Simulation summary

crystal & case & method & ε$_{⊥}$ (normal to the (0001) plane) [%] \\
\hline
hexagonal indium(III) nitride & (0001) in-plane biaxial strain of +0.5% & DFT-PBEsol & -0.405 \\